crystal  case  method  remark  result
Ge dangling-bond defect (three Si nearest neighbors) near the interface of SiO₂ with (001)-oriented relaxed Si₀.₇₅Ge₀.₂₅  0.5 Å into the Si0.75Ge0.25 from interface 2, total charge +1, reaction: Ge-H + H in a bond of the channel → bare Ge + H2  HISS + transition-state theory with a kT/h prefactor  one path at one site in one model; may include a change elsewhere in the stack; the reactants have a lower arrangement; the same calculation in HSE06 missed its lab check  decadic logarithm of the forward rate constant in 1/s, corrected for zero-point energy, at 125 °C -6.8; decadic logarithm of the forward rate constant in 1/s, corrected for zero-point energy, at 400 °C 1.5
bare TiN(100)  adsorbed product of the step CoCp(CO)2 → Co(C5H5)(CO)* + CO*, coverage 0.86 per nm²  r2SCAN on r2SCAN+rVV10 geometries  the product may have lower forms  Φ_(surface+adsorbate) 3.65 eV